First-principles data

cubic O3SrTi, carbon replacing oxygen (CO), site fraction 1/24 by hybrid DFT (HSE06) (remark: doubtful: it includes the strain energy of another functional's geometry) -> substitutional energy 8.78 eV
L12 Ni3Sn [Pm-3m], Ag substituting for Sn, 1 in 8 by hybrid DFT (HSE06) -> substitutional energy 2.76 eV
AgAlTe2 [I-42d], phosphorus replacing tellurium (PTe), site fraction 1/16 by DFT (r2SCAN) -> substitutional energy 1.12 eV
MnPRh [P31m], copper replacing rhodium (CuRh), site fraction 1/9 by SevenNet-l3i5 (machine-learned potential) -> substitutional energy 0.75 eV